With rev-vdW-DF2, we obtain for the surface reaction SiClI2(a) → SiClI(a) + I(a) on the Si termination of hexagonal MoSi2(10-11) (remark: the surface itself rearranges) a breaking Si-I bond distance at the TS of 3.03 Å, an absolute value of the transition-state imaginary frequency, frozen slab of 113 cm-1, a q_Bader(ads) at the TS of -0.42 e and a ZPE difference between transition state and initial state of -0.01 eV.